Calculated properties

We ran optB86b-vdW on r²SCAN geometries on Rh replacing Si in nickel disilicide (space group Fm-3m, No. 225) (remark: not checked against measurements; may not be converged with the cell's size) and found that its solution energy of Rh relative to bulk Rh and bulk Si is -0.89 eV.